Simulation summary

Formula & Space group & Theory & Remark & Result \\
\hline
Cu2Zn3(SO4)2(OH)6·4H2O & P-1 & r2SCAN+U & - & per-atom electron population of the occupied S(3p) states 1.2; barycentre of the filled part of the S 3p band referenced to the valence band edge E$_{v}$ -6.56 eV; per-atom electron population of the occupied O(2p) states 5.1; barycentre of the filled part of the O 2p band referenced to the valence band edge E$_{v}$ -3.82 eV \\
CuHgPtO$_{4}$ (copper mercury platinum oxide) & Imma, orthorhombic & r2SCAN+U & - & E_above_hull 0.0 meV atom⁻¹; calculated density 9.92 g/cm^3; ΔE$_{f}$ with SOC -0.705 eV/atom \\
intermetallic AgAl$_{6}$ & R$\bar{3}$, rhombohedral & r2SCAN & - & absorption cross section per unit volume of a small sphere in water from 400 to 700 nm 4.7 μm²/μm³; absorption cross section per unit volume of a small sphere in water from 700 to 1350 nm 1.2 μm²/μm³ \\
intermetallic Mg$_{4}$Zn$_{3}$ & P6/mmm, hexagonal & r2SCAN & - & 11 component of the elastic stiffness tensor in Voigt notation 119 GPa; 12 component of the elastic stiffness tensor in Voigt notation 40.1 GPa; 13 component of the elastic stiffness tensor in Voigt notation 27.1 GPa; 33 component of the elastic stiffness tensor in Voigt notation 85.3 GPa; 44 component of the elastic stiffness tensor in Voigt notation 21.3 GPa \\
Rb$_{2}$CeSnSe$_{4}$ (rubidium cerium tin selenide) & P2/m, monoclinic & r2SCAN+rVV10 & - & electron effective mass m$_{n}$* (density of states) 23 mₑ; N$_{C}$ (300 K) 2.7e+21 per cm³; energy offset of the second conduction band from the first 0.00 eV; effective mass (holes) 1.2 mₑ; DOS effective mass m*$_{DOS}$ (holes) 2.2 mₑ; effective density of states at the valence band edge at 300 K 8.4e+19 per cm³ \\
intermetallic Sc$_{2}$Ru$_{3}$Sn & P$\bar{3}$m1, trigonal & r2SCAN & - & average interband dielectric loss factor ε″ over the 800–2500 nm band 23 \\
BaCeO$_{2}$Cl & P4mm, tetragonal & r2SCAN+U & - & conduction-band effective mass 0.68 mₑ \\
SrY2RhO6 & P21/c & r2SCAN & - & 46 component of the elastic stiffness tensor in Voigt notation 4.1 GPa \\
LaPd$_{5}$P$_{2}$ (lanthanum palladium phosphide) & Immm, orthorhombic & r2SCAN & - & per-atom electron population of the occupied La(5d) states 2.0; barycentre of the filled part of the La 5d band referenced to the Fermi energy -2.96 eV; per-atom electron population of the occupied La(4f) states 0.2; barycentre of the filled part of the La 4f band referenced to the Fermi energy -2.31 eV; per-atom electron population of the occupied Pd(4d) states 9.2; barycentre of the filled part of the Pd 4d band referenced to the Fermi energy -3.36 eV \\
Mg(BC$_{4}$N$_{4}$)$_{2}$·2H$_{2}$O & I$\bar{4}$2d, tetragonal & r2SCAN+rVV10 & - & pressure derivative of the band gap -114 meV/GPa; calculated hydrostatic deformation potential of the gap (dE_g/dlnV) 2.62 eV; calculated dE_g^dir/d ln V 2.63 eV; bulk modulus −V(∂P/∂V) 22.9 GPa \\
C$_{6}$H$_{10}$N$_{4}$O$_{4}$ & P$\bar{1}$, triclinic & r2SCAN+rVV10 & - & formation enthalpy -0.36 eV/atom \\
CsNa3Sr4Cl12 & Im-3 & r2SCAN+rVV10 & - & mean atomic volume 30.2 A^3/atom \\
Rb2LiCdBr5 & Cmc21 & r2SCAN + SOC & - & r2SCAN+SOC band gap 3.38 eV \\
SrCPH$_{6}$I$_{3}$ & Pm, monoclinic & r2SCAN & - & average net Bader charge per Sr atom 1.56 e; average net Bader charge per C atom -0.78 e; average net Bader charge per P atom 2.68 e; average net Bader charge per H atom -0.19 e; average net Bader charge per I atom -0.77 e \\
intermetallic MgHfPd$_{4}$Zn$_{2}$ & P4/mmm, tetragonal & r2SCAN & - & Hf 5d projected DOS at the Fermi level (states/eV per Hf atom) 0.95; Pd 4d projected DOS at the Fermi level (states/eV per Pd atom) 0.20; Zn 3d projected DOS at the Fermi level (states/eV per Zn atom) 0.008 \\
Dy3Zn11 & Immm & r2SCAN & - & formation enthalpy -0.39 eV/atom \\
C$_{8}$H$_{3}$ClN$_{3}$OS$_{4}$ & Pna2$_{1}$, orthorhombic & r2SCAN+rVV10 & - & average volume of carbon atoms by Bader partitioning 9.2 Å^3; average volume of hydrogen atoms by Bader partitioning 6.1 Å^3; average volume of oxygen atoms by Bader partitioning 16.6 Å^3; average volume of nitrogen atoms by Bader partitioning 17.0 Å^3; average volume of sulfur atoms by Bader partitioning 22.4 Å^3; average volume of chlorine atoms by Bader partitioning 29.8 Å^3 \\
intermetallic Ca$_{2}$PdZn$_{6}$ & P$\bar{3}$m1, trigonal & r2SCAN & - & d$_{NN}$(Zn–Zn) 2.59 Å; shortest Pd–Zn distance 2.63 Å; shortest Ca–Zn distance 3.05 Å \\
SrYNi$_{2}$P$_{2}$ (strontium yttrium nickel phosphide) & P$\bar{3}$m1, trigonal & r2SCAN & - & shortest Ni–P distance 2.25 Å; shortest Y–Ni distance 2.95 Å; shortest Sr–P distance 3.18 Å \\
Pd$_{5}$Se (palladium selenide) & C2/m, monoclinic & r2SCAN & metallic, and in good metals electrons carry most of the heat & B/G ratio 4.27; v$_{l}$ 4.33 km/s; sound velocity v$_{T}$ (shear mode) 1.83 km/s; mean sound speed 2.07 km/s; Θ$_{D}$ 248 K; minimal lattice thermal conductivity (k$_{min}$) 0.72 W/(m K) \\
(NH4)2Ni(H2P2O7)2·2H2O & P-1 & r2SCAN+U+rVV10 & - & average volume of nitrogen atoms by Bader partitioning 15.7 Å^3; average volume of hydrogen atoms by Bader partitioning 1.9 Å^3; average volume of nickel atoms by Bader partitioning 8.7 Å^3; average volume of phosphorus atoms by Bader partitioning 2.9 Å^3; average volume of oxygen atoms by Bader partitioning 16.4 Å^3 \\
half-Heusler CePdBi & - & HSE06 & - & calculated electronic band gap 0.52 eV \\
Mg$_{3}$MoO$_{6}$ (magnesium molybdenum oxide) & R3, rhombohedral & r2SCAN & - & shear elastic modulus 79.3 GPa; modulus of elasticity 202 GPa; lateral contraction ratio ν 0.28; calculated density 4.20 g/cm^3; bulk modulus −V(∂P/∂V) 150 GPa; elastic anisotropy index Aᵁ 0.32 \\
ZrTa$_{2}$B$_{6}$ (zirconium tantalum boride) & P6/mmm, hexagonal & r2SCAN & - & width of the hyperbolic region 0.00 eV; average interband dielectric loss factor ε″ over the 800–2500 nm band 28 \\
AgAuSn2 & P21/m & r2SCAN & - & Drude plasma energy ħΩ_p 5.94 eV; v$_{F}$,rms 8.84 ×10⁵ m/s; bulk resistivity × electron mean free path 13.1 ×10⁻¹⁶ Ω m²; lowest plasma frequency ω$_{p}$ 5.55 eV; maximum Drude plasma frequency 6.19 eV; electrical resistivity times electron mean free path (ρ·λ) for transport along the best axis 12.2 ×10⁻¹⁶ Ω m² \\
Cs$_{2}$MgZnSb$_{2}$ (cesium magnesium zinc antimonide) & Ibam, orthorhombic & r2SCAN+rVV10 & - & average volume of cesium atoms by Bader partitioning 39.9 Å^3; average volume of magnesium atoms by Bader partitioning 7.8 Å^3; average volume of zinc atoms by Bader partitioning 18.4 Å^3; average volume of antimony atoms by Bader partitioning 48.9 Å^3 \\
intermetallic Sc$_{6}$PtSn$_{2}$ & P$\bar{6}$2m, hexagonal & r2SCAN & - & average volume of scandium atoms by Bader partitioning 13.8 Å^3; average volume of platinum atoms by Bader partitioning 40.0 Å^3; average volume of tin atoms by Bader partitioning 40.9 Å^3 \\
CaMnN$_{2}$ (calcium manganese nitride) & Pnma, orthorhombic & r2SCAN & - & formation enthalpy -0.78 eV/atom \\
NaSrB$_{5}$O$_{9}$ & P2$_{1}$/c, monoclinic & r2SCAN + SOC & - & r2SCAN+SOC band gap 5.89 eV \\
BaCoBr4 (barium cobalt bromide) & No. 141 & r2SCAN+U+rVV10 & - & in-plane electron effective mass m*$_{ab}$ 11 mₑ; electron mass parallel to the c-axis 36 mₑ \\
Sc2RhZn16 & R3m & r2SCAN & - & average net Bader charge per Sc atom 1.55 e; average net Bader charge per Rh atom -0.86 e; average net Bader charge per Zn atom -0.14 e \\
Y$_{3}$CSb & Cmmm, orthorhombic & r2SCAN & - & average interband dielectric loss factor ε″ over the 800–2500 nm band 16 \\